{"formula": "amorphous multicomponent oxide with In, Ga and Zn cations in a mole ratio of 2:1:3", "case": "O atom (bonded to 2 In and 1 Ga; 3.62 Å from the defect) at interstitial H (charge +1; as a hydroxyl; nearest metals Ga at 2.5 Å, In at 2.5 Å, Ga at 2.8 Å, Zn at 2.9 Å and In at 2.9 Å)", "xc": "DFT-r2SCAN", "remark": "such values missed their lab check; a learned potential made the glass", "¹⁷O quadrupole coupling constant (C_Q) [MHz]": 5.54, "asymmetry ηQ of the quadrupole coupling tensor": 0.38}
{"formula": "amorphous In-Ga oxide (In:Ga = 2:1)", "case": "Ga atom (bonded to 5 O; 3.57 Å from the defect) at an O vacancy (charge +2; the missing O was bonded to 3 In; nearest metals In at 2.3 Å, In at 2.6 Å, Ga at 2.9 Å, In at 3.3 Å and Ga at 3.4 Å)", "xc": "DFT-r2SCAN", "remark": "not checked against measurements; a learned potential made the glass; without the cell's charged background, about 0.2 eV higher per unit of positive charge; with the core hole its sign may differ", "initial-state Ga 1s core-level binding energy shift relative to the Ga average in the defect-free film [eV]": -0.12, "initial-state Ga 1s core-level binding energy shift relative to the same atom in the defect-free structure [eV]": 0.01}
{"formula": "wurtzite CdSe", "case": "interstitial Pt, under the most favourable growth conditions for the dopant, Δμ_Pt = -0.08 eV relative to the elemental phase", "xc": "r2SCAN+rVV10 with HSE06 band edges", "remark": "a lower state may be missing; an unsure finite-size correction; not checked against measurements", "E_f(q = +4, EF = E_VBM) [eV]": 1.64}
{"formula": "gaseous TiI3", "case": "name: titanium triiodide", "xc": "binary-encounter-Bethe (BEB) theory on G0W0 levels//ωB97X-D3(BJ)", "remark": "not checked against measurements", "maximum total EI cross section [Å²]": 20.0, "electron energy at the peak of the ionisation cross section [eV]": 56}
{"formula": "amorphous multicomponent oxide with In, Ga and Zn cations in a mole ratio of 1:4:1", "case": "O atom (bonded to 1 In and 2 Ga; 3.18 Å from the defect) at an O vacancy (charge 0; the missing O was bonded to 2 Ga and 1 Zn; nearest metals Zn at 1.3 Å, Ga at 1.5 Å, Ga at 2.9 Å, Ga at 3.2 Å and Ga at 3.3 Å)", "xc": "DFT-r2SCAN", "remark": "such values missed their lab check; a learned potential made the glass", "¹⁷O quadrupole coupling constant (C_Q) [MHz]": 4.93, "asymmetry ηQ of the quadrupole coupling tensor": 0.36}
{"formula": "decomposition of MoF3* into MoF2* and F* over the Mo/Si-terminated (110) facet of MoSi2 in its tetragonal phase", "xc": "harmonic transition-state theory on rev-vdW-DF2", "remark": "this method missed its lab check on barriers", "base-10 logarithm of the forward reaction rate constant in s⁻¹ at 200 °C": 4.9, "base-10 logarithm of the forward reaction rate constant in s⁻¹ at 300 °C": 6.3, "base-10 logarithm of the forward reaction rate constant in s⁻¹ at 400 °C": 7.2, "base-10 logarithm of the per-site reverse rate constant in s⁻¹ at 300 °C and unit coverages": 7.2}
{"formula": "the reaction AlH3(N(CH3)3)* → AlH2(N(CH3)3)* + H* on Al-terminated Al3Ta(110) precovered with 5.7 I per nm²", "case": "1.4 nm² cell", "xc": "r2SCAN+rVV10//rev-vdW-DF2", "remark": "the same calculation in rev-vdW-DF2 missed its lab check on clean surfaces' barriers; the layer rearranges into a higher form than its reference, and a lower one may exist; any barrier to entering the layer is left out", "transition-state energy referenced to the vapor-phase reactant [eV]": -1.37}
{"formula": "gaseous RuBr2(CO)2", "case": "name: dibromodicarbonylruthenium", "xc": "G0W0@ωB97X-D3(BJ)//ωB97X-D3(BJ)", "remark": "not checked against measurements", "EB of occupied level 13 (numbered from the HOMO, degenerate levels grouped) [eV]": 23.5, "EB of occupied level 14 (numbered from the HOMO, degenerate levels grouped) [eV]": 36.0}
{"formula": "a single Co adatom on one layer of pseudomorphic Pd on Cu(111)", "xc": "transition-state theory on PBEsol with r2SCAN+rVV10's prefactor", "remark": "not checked against measurements; the adatom is metastable, as it's lower once it enters or rearranges the surface; the adatom is partly embedded, or the surface buckles under it; the added element's arrangement is assumed", "rate constant k_hop(25 °C) per path, easiest direction [s⁻¹]": 9.7e+07, "rate constant k_hop(100 °C) per path, easiest direction [s⁻¹]": 7.3e+08, "rate constant k_hop(250 °C) per path, easiest direction [s⁻¹]": 7.3e+09, "rate constant k_hop(400 °C) per path, easiest direction [s⁻¹]": 2.6e+10}
{"formula": "WSe2, 6 layers, stacking AbA BcB AbA BcB CaC BcB", "case": "site order: bottom to top, uppercase = anion", "xc": "HSE06 on r2SCAN+rVV10 geometries", "remark": "not checked against measurements", "calculated band gap [eV]": 1.6}
{"formula": "clean Mo(110)", "case": "band of the wag of CH2 bonded to three Mo (one mode per cell) at the reacting site after the step Me* → CH2* + H* (earlier: Me is adsorbed alone), slab model with a cell area of 1.1 nm²", "xc": "DFT-PBEsol", "remark": "such values missed their lab check in r2SCAN+rVV10; the product may have lower forms", "harmonic frequency ω [cm⁻¹]": 647}
{"formula": "a 6-layer stack of BN in Ab Bc Ca Bc Ab Bc stacking", "case": "sites lettered from the bottom, anions in capitals", "xc": "optB86b-vdW", "remark": "not checked against measurements", "calculated band gap [eV]": 4.1}
{"formula": "Ru/o-ZrO2/Ru stack in short circuit ((111)-oriented Pca2_1 film, (0001)-oriented metal)", "case": "6 cation planes thick, hcp Ru strained to fit the film, abrupt single-domain model, polarization counted from cubic fluorite, with 1/2 F added for each outermost cation at its top interface, at the bottom electrode", "xc": "TASK on r2SCAN+rVV10 geometries", "remark": "the same calculation in r2SCAN+rVV10 missed its lab check; rough, as the potential in the film isn't linear; includes any change in the interface's bonding", "switching-induced shift of the electron injection barrier (P away from minus toward the electrode) [eV]": -0.17}
{"formula": "regular Ge-Ge bond with added 2 H near the interface of nitrided GeO2 on Ge(001)", "case": "Ge side of interface 2, d = 1.1 Å", "xc": "HISS", "remark": "one site in one model; not checked against measurements", "E(products) − E(reactants) for passivation by atom exchange with molecular H2, with εF at germanium midgap [eV]": 0.60}
{"formula": "diamond (C)", "case": "As at a substitutional site paired with interstitial H, M_tot = 1 μ_B at q = +1, M_tot = 0 μ_B at q = 0, metastable state at q = +1", "xc": "HISS", "remark": "the pair isn't bound at some charges; such values missed their lab check", "vertical transition energy for radiative electron capture, initial charge state +1 [eV]": 3.02, "Franck-Condon photoionization energy for electron release from charge 0 [eV]": 4.08, "vertical transition energy for radiative hole capture, initial charge state 0 [eV]": 1.94, "vertical optical ionization energy, hole to the valence band, initial charge state +1 [eV]": 3.00}
{"formula": "clean Al(111)", "case": "ordered monolayer of the phosphonic acid C2H7O3P (R-PO(OH)2 → RPO3H* + ½ H2, R = ethyl), 4.84 molecules per square nanometre, with 1 in the computational cell", "xc": "rev-vdW-DF2", "remark": "this kind of calculation missed its lab check", "z_max(molecules) − z_max(uncoated surface), excluding H atoms [Å]": 5.3}
{"formula": "clean Au(111)", "case": "ordered monolayer of the phosphonic acid C2H7O3P (R-PO(OH)2 → RPO3H* + ½ H2, R = ethyl), 3.43 molecules per square nanometre, with 1 in the computational cell", "xc": "optB88-vdW on rev-vdW-DF2 geometries", "remark": "this kind of calculation missed its lab check; such changes were mostly too negative; noisy by about 0.05 eV; without the herringbone reconstruction", "work function change upon coating [eV]": -0.81}
{"formula": "step Ru(acac)2(CO)2* → Ru(CH3C(O)CHC(CH2)O)(acac)(CO)2* + H* on an Ru(10-15) slab carrying 5.9 preadsorbed CO per nm²", "case": "1.69 nm² cell, acac: acetylacetonate", "xc": "rev-vdW-DF2", "remark": "this method missed its lab check on clean surfaces' barriers; it binds differently on the clean surface", "coverage-induced shift of the transition-state energy from its clean-surface value, both relative to the gas phase [eV]": 1.01}
{"formula": "(10-10) surface of LaCl3", "case": "reaction La* + 3 Cl* + 2 HBr(g) → La vacancy + LaClBr2(g) + 2 HCl(g) at a top La atom (originally bonded to 8 Cl), in-plane supercell area: 1.96 nm2", "xc": "rev-vdW-DF2//r2SCAN+rVV10", "remark": "r2SCAN+rVV10 missed its lab check on which materials etch", "energy of the overall reaction per atom removed [eV]": 4.43}
{"formula": "monoclinic ZrO2", "sg": "P21/c", "case": "Nb on Zr's site next to Sc on Zr's site, charge -1, spin 1/2, about C1 symmetry, nucleus: O with 1 Nb at 2.13 Å and 3 Zr at 2.16 to 2.28 Å, 2.13 Å from the atom with the most spin", "xc": "DFT-HSE06", "isotropic ¹⁷O HFCC [MHz]": 1.61, "¹⁷O anisotropic HFCC A_aniso (A∥ = A_iso + 2A_aniso) [MHz]": -2.54, "N↑ − N↓ in the atom's Voronoi cell [electrons]": 0.023, "p-orbital spin population in the atom's PAW sphere [electrons]": 0.001}
{"formula": "amorphous Ga-Zn-O with Ga:Zn = 5:1", "case": "Ga atom (with a share of the trapped electrons; neighbours O at 1.87, 1.97 and 2.02 Å; nearest metal Ga at 2.54 Å; 1.78 Å from the defect) at an O vacancy holding one H (charge -1; as H on metal; the missing O was bonded to 2 Ga and 1 Zn; nearest metals Ga at 1.4 Å, Ga at 1.8 Å, Zn at 2.8 Å, Ga at 3.2 Å and Ga at 3.3 Å)", "xc": "DFT-r2SCAN", "remark": "a learned potential made the glass; metals trap two of the electrons", "gain ΔNs in sphere-integrated s-state occupation, referenced to the same atom in the defect-free system": 0.12}
{"formula": "hafnon (HfSiO4)", "case": "Na incorporated on the Si sublattice, under the most favourable growth conditions for the dopant, Δμ_Na = -2.61 eV and Δμ_Si = -7.1 eV relative to the elemental phases", "xc": "r2SCAN with HSE06 band edges", "remark": "not converged with the cell's size; an unsure finite-size correction; not checked against measurements", "E_f(q = -3, EF = E_VBM) [eV]": 14.62, "formation energy for EF in the middle of the band gap [eV]": 3.75}
{"formula": "substitutional Cl on the Al site at the Σ5(210)[001] symmetric tilt grain boundary of CsCl-type RuAl", "case": "solute concentration per unit boundary area: 0.84 nm⁻²", "xc": "DFT-PBEsol", "remark": "not checked against measurements", "minimum E_seg with respect to an equivalent bulk RuAl site (negative if bound) [eV]": -1.13}
{"formula": "HF2⁻-induced splitting of the Si–Si linkage in Si(SiH3)3-SiH3 (a molecular model of silicon) in water with NH4⁺ present", "case": "3 additional explicit water molecules, 1 M preassociated etchant, direct pathway without adduct formation", "xc": "ωB97M-V/SMD//B3LYP-D4", "remark": "this method missed its lab check", "electronic energy change on forming the reactant complex from the isolated reactants [kJ/mol]": -20.1, "electronic energy of the transition state relative to the separated reactants (Si-F forms, Si-Si breaks and H transfer) [kJ/mol]": 77.7, "ΔEel(separated reactants → product complex) [kJ/mol]": -84.3}